{"formula": "tetragonal Sr₃Cr₂O₆", "sg": "I4/mmm", "xc": "rigid-ion Morse (force field)", "B0 [GPa]": 110}
{"formula": "tetragonal SrHg₂Al₂", "sg": "I4/mmm", "xc": "DFT (PBEsol)", "B0 [GPa]": 63}